{"compound": "rhombohedral H2InO4Rh", "space_group": "R-3m, #166", "method": "r²SCAN", "magnetization M [μB/atom]": 0.00}
{"compound": "monoclinic AsClO4Th", "space_group": "C2/m, #12", "method": "r²SCAN", "magnetization M [μB/atom]": 0.00}
{"compound": "zircon-type gadolinium vanadate", "method": "r²SCAN", "magnetization M [μB/atom]": 0.00}
{"compound": "BeCO3", "space_group": "P3121", "method": "HSE", "magnetization M [μB/atom]": 0.00}